First-principles data

* BaGe2O5 (Cmce): r2SCAN+rVV10 enthalpy of formation -2.3 eV atom⁻¹
* Sb2Se2S (R-3m): r2SCAN+rVV10 enthalpy of formation -0.3 eV atom⁻¹